With r2SCAN + spin-orbit coupling + Boltzmann transport with a constant mean free path, we obtain for Na₂Tl (No. 20) (r2SCAN structure, axes a < c < b) (remark: the same calculation in r2SCAN missed its lab check; its Fermi surface is small, so slight doping could change this greatly) an ordinary Hall coefficient R0 at 295 K in a weak field parallel to a (negative for electron-like carriers) of 0.954 ×10⁻¹⁰ m³/C, an ordinary Hall coefficient R0 at 295 K in a weak field parallel to b (negative for electron-like carriers) of -91.7 ×10⁻¹⁰ m³/C, a low-field ordinary Hall coeff. (295 K, B ∥ c, n-type negative) of -102 ×10⁻¹⁰ m³/C and a directional mean of the ordinary Hall coefficient for ωcτ ≪ 1 at 295 K (RH < 0 for electrons) of -64.3 ×10⁻¹⁰ m³/C.
Calculations on BNi₆Si₂ (No. 189) (r2SCAN structure) with PBEsol + Boltzmann transport with a constant relaxation time (remark: the same calculation in r2SCAN missed its lab check on Hall coefficients for a constant mean free path; so anisotropic that a polycrystal's value can lie far from the mean) yield an ordinary Hall coefficient R0 at 295 K in a weak field parallel to a (negative for electron-like carriers) of 1.52 ×10⁻¹⁰ m³/C, a low-field ordinary Hall coeff. (295 K, B ∥ c, n-type negative) of -1.82 ×10⁻¹⁰ m³/C and a directional mean of the ordinary Hall coefficient for ωcτ ≪ 1 at 295 K (RH < 0 for electrons) of 0.404 ×10⁻¹⁰ m³/C.
With r2SCAN on HSE06 geometries, we obtain for the (Va_Si–As_Si) defect complex in 4H-CSi (4H polytype, charge -1, spin 1, on the quasi-cubic site of Si and the quasi-cubic site of Si, about C1 symmetry, nucleus: Si with 4 C at 1.83 to 1.90 Å, 1.83 Å from the atom with the most spin, the lower in isotropic coupling's size of 2 such) an atomic spin population (Voronoi partitioning) of 0.002 electrons.
Calculations on the etch step (*N)SiF3 + COF2(g) → *N(COF) + SiF4(g) (COF2 breaking the last Si-N back bond; once the site has reacted with 2 HF) on amorphous Si3N4 with 4.3 F and 4.3 NH per nm² (at the Si that starts bonded to F at 1.57, F at 1.58, F at 1.58 and N at 1.67 Å, whose 1.67 Å bond breaks, 1.16 nm² cell) with rev-vdW-DF2//r2SCAN+rVV10 (remark: not checked against measurements; its edge-sharing tetrahedra may be unusually reactive; one patch of a glass that a learned potential made; one site of one small amorphous model; the surface is metastable, as it has a lower form) yield an E_rxn (non-interacting products minus non-interacting reactants) of -0.94 eV, a reaction energy before product desorption (relative to isolated reactants) of -1.27 eV and an energy required to desorb the volatile reaction product of 0.33 eV.
Calculations on the gas-phase ion-pair formation e⁻ + GeH2FCl → GeH2Cl⁺ + F⁻ + e⁻ with B2GP-PLYP-D3(BJ)//ωB97X-D3(BJ) (remark: not checked against measurements) yield a thermodynamic threshold energy at 0 K of 9.96 eV.
Calculations on the gas-phase reaction Sn(NEt2)4 + NH3 → Sn(NH2)(NEt2)3 + HNEt2 with transition-state theory on r2SCAN-D4//PBE0-D3(BJ) (remark: not checked against measurements; the barrier from the reactants' complex may be much higher) yield a base-10 logarithm of the per-molecule reaction rate in s⁻¹ at 200 °C and p(co-reactant) = 100 Pa of -1.1, a base-10 logarithm of the per-molecule reaction rate in s⁻¹ at 300 °C and p(co-reactant) = 100 Pa of -0.6 and a base-10 logarithm of the per-molecule reaction rate in s⁻¹ at 400 °C and p(co-reactant) = 100 Pa of -0.2.
Calculations on the gas-phase reaction IrHBr2 → IrBr + HBr with r2SCAN-D4//PBE0-D3(BJ) (remark: not checked against measurements; spin-orbit coupling is treated only roughly) yield a reaction enthalpy at 298 K of 284.6 kJ mol⁻¹.
Calculations on chlorine on the aluminum site in Al₈Mo₃ (C2/m) (the 4i Al position, closest neighbor Al at 2.68 Å, β = 101°) with LAK + defect scattering theory (remark: not checked against measurements; only the initial slope, as a whole at.% may add far less; may not be converged with the cell's size) yield a direction-averaged residual resistivity per atomic percent in the dilute limit of 15800 μΩ cm per at.%.
Calculations on the entrance-channel complex of the gas-phase SiH₂Cl₂ + AlI₃ → SiHCl₂I + AlHI₂ exchange reaction (singlet) with r2SCAN-D4//ωB97X-D3(BJ) (remark: not checked against measurements) yield an enthalpy relative to the separated reactants at 298 K of -28.3 kJ mol⁻¹.
With ωB97X-D3(BJ), we obtain for gaseous Si(OH)2(OMe)⁻ (singlet, anion of: dihydroxo(methoxo)silicon) a center-to-ligand d_min(Si–O) of 1.717 angstrom, a longest centre–ligand distance r_max(Si–O) of 1.749 angstrom, a smallest O–Si–O bond angle of 95 deg and a largest ∠O–Si–O of 102 deg.
Calculations on the reaction O-H* + O-ZrCl3* → (O)2ZrCl2* + HCl (later ligand exchange; following O-H* + ZrCl4 → O-ZrCl3* + HCl; the grafted Zr is bonded to one O and two OH of the surface) on hydroxylated α-Al2O3(0001), with 15.3 bridging OH per nm² (1.37 nm² cell) with transition-state theory on HSE06-D3(BJ)//r2SCAN+rVV10 (remark: r2SCAN+rVV10 missed its lab check on barriers; other bonds change too; the products lie above the transition state) yield a log10 of the rate constant in s⁻¹ at 100 °C of -7.5, a log10 of the rate constant in s⁻¹ at 200 °C of -3.1, a log10 of the rate constant in s⁻¹ at 300 °C of -0.2 and a log10 of the rate constant in s⁻¹ at 400 °C of 1.8.
With rev-vdW-DF2, we obtain for the band of the bend of OH bonded to three Zn (mixed with the wag of OH2 bonded to Zn; the lower in wavenumber of 2 such; 4 modes per cell) on hydroxylated (101̄0)-oriented wurtzite ZnO surface with 3.0 × 10¹⁴ terminal OH, 3.0 × 10¹⁴ bridging OH and 3.0 × 10¹⁴ H₂O per cm² (1.3 nm² cell) (remark: not checked against measurements) an IR intensity per cell with the field normal to the surface of 14 km/mol.
With optB88-vdW//rev-vdW-DF2, we obtain for the reaction Ta((CH3)3CN)(N(CH3)2)3* → Ta((CH3)3CN)(CH3NCH2)(N(CH3)2)2* + H* on Al-terminated Al3Ta(110) (remark: this method puts whole depositions too far uphill) a reaction energy at infinite separation of the adsorbed species of 0.06 eV.
With ωB97X-D3(BJ), we obtain for gaseous SiMe3(NiPr2)⁺ (doublet, cation of: (diisopropylamino)trimethylsilane) a largest carbon–silicon–nitrogen bond angle of 113 deg.
Calculations on HfAg (P4/nmm) (r2SCAN structure) with DFT (PBEsol) yield a (ρ₀λ)_a, constant mean free path of 11.9 ×10⁻¹⁶ Ω m², a (ρ₀λ)_c, constant mean free path of 17.7 ×10⁻¹⁶ Ω m² and a ρ×λ figure of merit (constant mean free path, from the isotropic average of the conductivity tensor) of 13.3 ×10⁻¹⁶ Ω m².
Calculations on the point defect Mnᵢ in zinc blende AsGa (No. 216) with r2SCAN with HSE06 band edges (remark: a lower state may be missing) yield a zero-phonon energy for hole capture at a centre of charge +1 of 0.96 eV.